First-principles data

Task: estimate the DD-PBE0 on HSE06 geometries result for interstitial N next to interstitial O in diamond cubic Si (Fd-3m) (charge 0, spin 1/2, about Cs symmetry, nucleus: Si with 1 N at 1.75 Å and 3 Si at 2.32 to 2.42 Å, 2.72 Å from the atom with the most spin) (remark: this charge is never the stable one; the isotropic part lacks core polarization).
Answer: Si-29 contact hyperfine constant -36.7 MHz and axial component b of the ²⁹Si hyperfine tensor (A∥ = a + 2b) -1.41 MHz